Calculations on intact adsorbed Hf(NEt2)4 on hydroxylated α-cristobalite SiO2(101) (single silanols, 4.9 OH/nm²) (coverage 0.61 per nm²) with r²SCAN on r²SCAN+rVV10 geometries (remark: at best metastable, as a reacted form is lower) yield an E_vac(with adsorbate) − E_vac(without adsorbate) of -0.72 eV.